Computed values

HSE06 hybrid DFT run on monoclinic Sc5AsTe5 (100) (C2/m, #12), 12.0 Å thick film (remark: doubtful: it includes the strain energy of another functional's geometry) finished: surface energy = 1.0 J/m2
BEEF-vdW run on monoclinic NiSiO3 (001) (C2/c, #15), 7.3 Å thick film (remark: doubtful: it includes the strain energy of another functional's geometry) finished: surface energy = 1.1 J/m2
HSE06 hybrid DFT run on orthorhombic ZrPd2Si2 (010) (Cmc21, #36), 11.2 Å thick film (remark: doubtful: it includes the strain energy of another functional's geometry) finished: surface energy = 1.9 J/m2
DFT (PBEsol) run on tetragonal BaAgSF (100) (P4/nmm, #129), 4.2 Å thick film finished: surface energy = 0.6 J/m2
MACE-MPA-0 (machine-learned potential) run on tetragonal Y5SnS4 (110) (I4/m, #87), 12.5 Å thick film finished: surface energy = 0.8 J/m2
r2SCAN meta-GGA run on orthorhombic MgSc3In (001) (Cmcm, #63), 7.0 Å thick film finished: surface energy = 1.2 J/m2
HISS run on CrPdP (P-62m), (10-10) surface, 10.9 Å film (remark: doubtful: it includes the strain energy of another functional's geometry) finished: surface energy = 1.3 J/m2
HSE06 hybrid DFT run on Sc2PdAu (P4/mmm), (110) surface, 9.4 Å film (remark: doubtful: it includes the strain energy of another functional's geometry) finished: surface energy = 1.2 J/m2
r2SCAN meta-GGA run on hexagonal IrPd5 (11-20) (P-6m2, #187), 8.2 Å thick film finished: surface energy = 1.9 J/m2
DFT (PBEsol) run on trigonal Mo3RuCo2Si3 (11-20) (P3m1, #156), 5.9 Å thick film finished: surface energy = 2.4 J/m2
BLYP run on tetragonal MoCo3Al2 (101) (P4/mmm, #123), 10.5 Å thick film (remark: doubtful: it includes the strain energy of another functional's geometry) finished: surface energy = 2.2 J/m2
DFT (PBEsol) run on orthorhombic ZrTi3N2 (010) (Amm2, #38), 6.9 Å thick film finished: surface energy = 2.3 J/m2